1. post-reaction complex of the ligand exchange PtHF5 + AlH3 → PtH2F4 + AlH2F in the gas phase, triplet state: ωB97X-D3(BJ) Pt–F distance (bond broken in the reaction) 3.42 angstrom, MBO of the Pt–F bond that breaks in the reaction 0.00, Al–H distance (bond broken in the reaction) 2.44 angstrom, MBO of the Al–H bond that breaks in the reaction 0.00, r(Pt–H) for the bond made in the reaction 2.63 angstrom, Mayer bond order of the Pt–H bond formed in the reaction 0.00
2. AlN (No. 186), Al knock-on, wurtzite (B4), 4-fold coordinated by N, 192-atom box at 0 K, initial momentum tilted about 3° from [000-1] and 69° from the bond vector toward a neighbor, with the N atom 3.1 Å ahead lying 0.2 Å off the recoil axis, one simulation with 106 eV transferred to the struck atom: r2SCAN molecular dynamics potential energy increase ΔU with respect to the ideal lattice after 35.78 fs 49.61 eV, potential energy increase ΔU with respect to the ideal lattice after 53.38 fs 70.34 eV, potential energy increase ΔU with respect to the ideal lattice after 80.78 fs 65.50 eV, potential energy increase ΔU with respect to the ideal lattice after 120.06 fs 50.73 eV, potential energy increase ΔU with respect to the ideal lattice after 179.75 fs 50.48 eV, potential energy increase ΔU with respect to the ideal lattice after 269.83 fs 36.64 eV
3. α-cristobalite SiO2(101) with 4.9 single silanols per nm², reaction O-H* + SiMe4 → O-SiMe3* + CH4 (first ligand exchange), 1.63 nm² cell: transition-state theory on r2SCAN+rVV10 (remark: this method missed its lab check on barriers) log10 k for the surface reaction of the adsorbed reactant (k in s⁻¹, 300 °C) -4.3, log10 k for the surface reaction of the adsorbed reactant (k in s⁻¹, 400 °C) -2.1
4. S_O near the a-HfO2/monolayer MoS2 interface, a-HfO2 side, 5.5 Å from interface 2, site with 3 Hf nearest neighbors: HSE06+D3(BJ) (remark: one site in one model; a metastable level; this method missed its lab check; includes rebonding) vertical 0 → +1 transition level above the valence band maximum of monolayer MoS2 0.07 eV, E_rel (q: 0 → +1, after the vertical transition) 1.08 eV, ΔQ (+1/0) 6.3 amu^½ Å